Formula & Symmetry & System & Functional & Remark & Result & experiment \\
\hline
PtLa$_{4}$Te$_{2}$S & P2/m & (100) surface, top layer La, then PtTe & r2SCAN+rVV10 & - & work function 2.50 eV & - \\
ordered GaSb$_{0.75}$As$_{0.25}$ & I$\bar{4}$2m & (101) surface, top layer half a plane of As, then Ga & r2SCAN+rVV10 & - & outer atoms move out from slab middle (As) -0.26 Å & - \\
MoWTe$_{2}$Se$_{2}$ & P$\bar{6}$m2 & point defect V$_\text{Se}$ & r2SCAN+rVV10 with HSE06 band edges & further charges may be stable & unpaired electrons (charge 0) 0.00; unpaired electrons (charge -1) 1 & - \\
α-aluminium oxide & R$\bar{3}$c & point defect Zr$_\text{Al}$ & r2SCAN with HSE06 band edges & - & unpaired electrons (charge +1) 0.00; unpaired electrons (charge 0) 1; unpaired electrons (charge -1) 2 & - \\
UNa$_{2}$Te$_{2}$O$_{10}$ & C2/m & (100) surface, top layer Na, then O & r2SCAN & - & tensile surface stress averaged over directions -0.7 N/m & - \\
lanthanum aluminum oxide La$_{4}$Al$_{2}$O$_{9}$ & P2$_{1}$/c & point defect H$_\text{i}$, in the growth regime where the defect forms most readily & r2SCAN with HSE06 band edges & - & formation energy with Fermi level in mid gap 0.66 eV & - \\
IrV3O9 & C2/c & V on Ir's site & r2SCAN with HSE06 band edges & further charges may be stable & emission width at 300 K (electron capture at charge +1) 0.30 eV & - \\
ordered Mg$_{0.5}$Zn$_{0.5}$Se & Cm & point defect N$_\text{Se}$, 2a site at (0.44, 0, 0.8) & r2SCAN+rVV10 with HSE06 band edges & further charges may be stable & transition level above valence band (0/-1) 0.50 eV; transition level below conduction band (0/-1) 2.50 eV & - \\
W$_{3}$Te$_{2}$Se$_{4}$ & P$\bar{6}$m2 & point defect H$_\text{i}$ & HSE06 & - & transition level above valence band (+1/0) 1.04 eV; transition level below conduction band (+1/0) 0.05 eV & - \\
InAsS$_{3}$ & Pnma & point defect S$_\text{As}$ & r2SCAN+rVV10 with HSE06 band edges & - & unpaired electrons (charge +1) 0.00; unpaired electrons (charge 0) 1; unpaired electrons (charge -1) 0.00 & - \\
intermetallic Ba$_{3}$Al$_{2}$Sn$_{2}$ & Immm & (011) surface, top layer half a plane of Ba, then Ba and Sn & r2SCAN & - & tensile surface stress averaged over directions 0.5 N/m & - \\
Cu2TiSe3 & C2/m & Nb on Ti's site & r2SCAN with HSE06 band edges & further charges may be stable & zero phonon line (hole capture at charge 0) 0.52 eV; relaxation energy (hole capture at charge 0) 0.12 eV; emission peak if radiative (hole capture at charge 0) 0.40 eV; emission width at 300 K (hole capture at charge 0) 0.18 eV & - \\
molybdic oxide (MoO$_{3}$) & Pc & (10$\bar{1}$) surface, top layer half a plane of O, then 2 O and Mo$_{2}$O, from the bulk band edges & r2SCAN & - & ionization potential 9.14 eV & MoO3 (Pnma): ionisation energy 9.5 eV \\
mullite-type Ga$_{4}$Bi$_{2}$O$_{9}$ & - & - & r2SCAN & - & nearest neighbours (Ga–O) 1.80 Å; nearest neighbours (Bi–O) 2.14 Å & - \\
Hf2N2Se & P63/mmc & N vacancy & r2SCAN with HSE06 band edges & further charges may be stable & zero phonon line (electron capture at charge +2) 1.07 eV; relaxation energy (electron capture at charge +2) 0.39 eV; mean phonon energy (electron capture at charge +2) 37 meV; lower bound on the Huang Rhys factor (electron capture at charge +2) 10.6; classical barrier to nonradiative capture (electron capture at charge +2) 0.30 eV; emission peak if radiative (electron capture at charge +2) 0.68 eV & - \\
YBO$_{2}$Te & Cmc2$_{1}$ & (100) surface, top layer YBO$_{2}$Te, then YBO$_{2}$Te, from the bulk band edges & HSE06 & - & electron affinity 2.44 eV & - \\
Mg$_{2}$BO$_{3}$F & Pnma & point defect O$_\text{F}$ & HSE06 & further charges may be stable & transition level above valence band (0/-1) 1.13 eV; transition level below conduction band (0/-1) 5.41 eV & - \\
double perovskite YBa$_{2}$SbO$_{6}$ & - & point defect W$_\text{Sb}$ & r2SCAN with HSE06 band edges & further charges may be stable & transition level above valence band (0/-1) 4.51 eV; transition level below conduction band (0/-1) 1.22 eV & - \\
germanium oxide (GeO$_{2}$) & P3$_{1}$21 & C$_\text{i}$ diffusion, α-quartz, +4 charge state & HSE06 & r2SCAN's barrier changed by +0.40 eV from the smaller supercell to the larger, so it may not be converged in the cell's size; In r2SCAN a form with the displaced host atom further from the guest, or the host further rearranged, lies up to 0.3 eV below the lowest compact form & migration barrier (in all three dimensions) 1.59 eV & - \\
zinc telluride (ZnTe) & - & P$_\text{Te}$–N$_\text{Te}$ pair & r2SCAN & the host may rearrange around N_Te–P_Te(+2); a lower state of N_Te–P_Te(+1) may be missing & metastable transition level above valence band (+2/+1) 0.32 eV & - \\
intermetallic MgAu$_{2}$ & Cmcm & (001) surface, top layer MgAu$_{2}$, then MgAu$_{2}$ & r2SCAN & - & work function 4.23 eV & - \\
enstatite (magnesium metasilicate) & - & point defect N$_\text{O}$, on the 8c site with fractional coordinates (0.17, 0.2, 0.72) & HSE06 & further charges may be stable & transition level above valence band (0/-1) 2.70 eV; transition level below conduction band (0/-1) 4.06 eV & - \\
BaSn$_{2}$O$_{4}$H$_{2}$ & P2$_{1}$/m & (001) surface, top layer Sn, then Sn and H, from the bulk band edges & r2SCAN+rVV10 & - & ionization potential 5.38 eV & - \\
magnesium diselenite (MgSe$_{2}$O$_{5}$) & Pbcn & point defect N$_\text{O}$, 4c position, (x, y, z) = (0, 0.43, 0.25), growth chemical potentials minimizing the defect's E$_{form}$ & r2SCAN with HSE06 band edges & - & formation energy with Fermi level in mid gap 3.02 eV & - \\